SrNiP<sub>2</sub>O<sub>7</sub> (P2<sub>1</sub>/c, No. 14), 600 K by r²SCAN+U → frequency at 50% cumulative lattice thermal conductivity for 100 nm grains 61 cm⁻¹, frequency at 90% cumulative lattice thermal conductivity for 100 nm grains 193 cm⁻¹
LiMnSb (P4/nmm, No. 129) by DFT (r2SCAN) → constant-volume specific heat capacity at 298 K 0.379 J/(g K)